First-principles data

WOCl₄ on unpassivated, bare Ir(111) (coverage 0.98 per nm², reacted: split into WOCl3 (on Ir) and Cl (on Ir), 1 W-Cl bond opened) was studied in r2SCAN+rVV10 (remark: this method missed its lab check; other products may be lower), where its E_ads for reactive adsorption from the gas phase (negative if exothermic) equals -3.27 eV. Within rev-vdW-DF2, SiC on Mo(321) is found to have a shortest C-Mo distance (adsorbate C, surface Mo) of 2.09 Å, a shortest Si-Mo distance (adsorbate Si, surface Mo) of 2.56 Å and an internal C-Si bond length of the adsorbate of 2.00 Å. An O atom (bonded to 4 In at 2.10 to 2.29 Å) in non-crystalline In₂O₃ (sample 1, generated by quenching, no defect introduced) was studied in HSE06 on r2SCAN geometries (remark: such values missed their lab check; a learned potential made the glass), where its C_Q(¹⁷O) equals 2.85 MHz. Within r2SCAN+rVV10, the reaction SiH2(g) + H* → SiH3* (insertion in a surface bond) at a surface Si atom at a step's edge on H-passivated Si(001)-(2×1) with nonrebonded SB step edges (surface supercell of 4.73 nm²) (remark: a structure isn't fully relaxed) is found to have a ZPE(adsorbed state before reaction) − ZPE(separated reactants) of 0.11 eV and a zero-point correction to ΔE_rxn, from the separated reactants to the product of 0.17 eV. surface decomposition of CH₃NH* to CH₃N* + H* on the Si termination of tetragonal-phase MoSi₂(112) was studied in rev-vdW-DF2 (remark: not checked against measurements), where its ΔE_rxn (species adsorbed separately) equals -0.17 eV. Within rev-vdW-DF2, CH₂C(N)CO on Cu(111) is found to have a net adsorbate charge (Bader partitioning of the electron density) of -0.88 e, a ΔWF on adsorption, 0.9 nm² per adsorbate of 0.08 eV and a highest-frequency harmonic mode of the adsorbate of 3165 cm⁻¹. Hf on Si's site next to a vacancy of N in beta-Si3N4 (P63/m) (charge +1, on the N site with 3 Si at 1.73 Å) was studied in r²SCAN (remark: the vacancy's electrons may be shared out unevenly), where its average net Bader charge of 2 nitrogen atoms at a distance of 3.1 Å from the defect centre equals -2.29 e, its Bader charge of one Si atom 3.1 Å from the defect center equals 3.09 e, its Bader charge of one Si atom 3.2 Å from the defect center equals 3.09 e, its average net Bader charge of 2 nitrogen atoms at a distance of 3.4 Å from the defect centre equals -2.30 e and its Bader charge of one N atom 3.5 Å from the defect center equals -2.31 e. Ag incorporated on the Si sublattice in alpha-quartz silicon dioxide (energetically preferred configuration in each charge state) was studied in HSE06 (remark: the supercell may bias an open shell's anisotropy; not checked against measurements), where its strain derivative of the defect formation energy, dE_f/dε, for biaxial tension in the (001) plane, q = -2, E_F at the VBM equals -112 meV/%, its minimum ∂E_form/∂ε over orientations, uniaxial tension along [100] with lateral relaxation, charge state -2, Fermi level at E_v equals -68 meV/% and its strain coefficient of the formation energy (tension positive) for uniaxial loading along [100] with free lateral relaxation, most positive over orientations, charge -2, Fermi level at E_V equals -25 meV/%. Within HISS, the N_O defect in a-In-Ga-Zn-O with a cation ratio of In:Ga:Zn = 4:1:1 (O site originally coordinated by three In at 2.07, 2.10 and 2.23 Å, Fermi level at the CBM, relative to ½N₂ and ½O₂) (remark: a learned potential made the glass; not checked against measurements, and a related check on crystals missed; a single hole may be bound too weakly; one site in one model) is found to have an E_form, charge state 0 of 4.79 eV. an extra Na atom in organosilicate glass (SiCOH) with one methyl group to three Si (charge 0, mean over cells' lowest sites) was studied in r²SCAN (remark: this method missed its lab check; the glass is a bond-switching model), where its distance between Na and the closest atom equals 2.48 Å. Within HSE06//r2SCAN+rVV10, the reaction OH(surface) + 1/2 Cl2(g) → Cl(surface) + 1/2 O2(g) + 1/2 H2(g) on Si0.5Ge0.5(100), with OH on each dimer's Si and H on its Ge, on alternate sides of the row, after replacing 3.3 OH per nm² by Cl (1.23 nm² cell) (remark: r2SCAN+rVV10 missed its lab check on metals; one random arrangement of the alloy) is found to have a ΔE_r averaged over coverage from 0 to this value of 1.41 eV. the gas-phase reaction Hf(CH2Ph)Cl3 → HfCl3 + CH2Ph was studied in a collision-limit estimate on r2SCAN-D4//PBE0-D3(BJ) (remark: not checked against measurements), where its log10 of an upper bound on the high-pressure rate constant in s⁻¹ at 200 °C equals -9.7, its log10 of an upper bound on the high-pressure rate constant in s⁻¹ at 300 °C equals -4.7 and its log10 of an upper bound on the high-pressure rate constant in s⁻¹ at 400 °C equals -1.1. Within r2SCAN+rVV10//rev-vdW-DF2, CpH on Ru(0001) (remark: the same calculation in rev-vdW-DF2 missed its lab check on binding energies) is found to have a G_ads (harmonic), 10 Pa, 200 °C of -1.41 eV, a G_ads (harmonic), 10 Pa, 300 °C of -1.13 eV and a G_ads (harmonic), 10 Pa, 400 °C of -0.86 eV. Within RPBE on r2SCAN+rVV10 geometries, a ferroelectric Pca2_1 Hf₀.₅Zr₀.₅O₂(001) film sandwiched between W(110) electrodes under short-circuit conditions (t = 8 cation layers, ordered alloy, ε_xx = ε_yy = -1%, bcc W strained to film, monodomain, abrupt interfaces, P = 0 for cubic fluorite) (remark: the same calculation in HSE06 missed its lab check) is found to have an electron Schottky barrier height with polarization pointing away from the interface of 1.49 eV, an electron barrier height for polarization directed toward the interface of 1.69 eV, a depth of the valence-band maximum below the electrode Fermi level (P away from the interface) of 2.68 eV and a hole injection barrier at the electrode to which the polarization points of 2.48 eV. the (323) twin boundary in θ-CuAl2 was studied in r²SCAN (remark: may include another fault beside the boundary), where its shortest aluminum-aluminum distance equals 2.60 Å, its minimum Al-Cu distance equals 2.43 Å and its shortest copper-copper distance equals 2.39 Å. Within r2SCAN+rVV10//rev-vdW-DF2, the reaction Ti(N(CH3)2)2* + H* → Ti(N(CH3)2)* + HN(CH3)2* on Si-terminated TiSi(210) (axes b < c < a) (remark: this method puts whole depositions too far uphill) is found to have a ΔE_rxn (species adsorbed separately) of 0.60 eV.